| compound | system | method | remark | result |
|---|---|---|---|---|
| thermal ALD of Rh on Rh(111) from Rh(acac)(CO)2, then chd | doses: 10 Pa for 2 s then 100 Pa for 10 s, with 5 s purges, acac: acetylacetonate, chd: 1,3-cyclohexadiene | a mean-field microkinetic model on r2SCAN+rVV10//rev-vdW-DF2 (worse than guessing on published processes) | this model missed its lab check; the model has no sink for the precursor's carbon, so any that stays limits growth; the slab's lower magnetic state isn't used; self-limited growth | net per-cycle Rh growth at 200 °C 0.21 atoms/nm² |
| thermal ALD of RhSi on Si-terminated MnP-type RhSi(011) (b < a < c) using [RhCl(PF3)2]2 followed by Si3H8 | doses: 10 Pa for 2 s then 100 Pa for 10 s, with 5 s purges | a mean-field microkinetic model on optB88-vdW//rev-vdW-DF2 (worse than guessing on published processes) | this model missed its lab check; growth from the precursor alone may be false; some by-products' volatility is assumed; saturation is unsure, as dense layers rebuild the surface; self-limited growth, with solid SiP favoured | net per-cycle Rh growth at 300 °C 3.2 atoms/nm²; net per-cycle Si growth at 300 °C 4.2 atoms/nm² |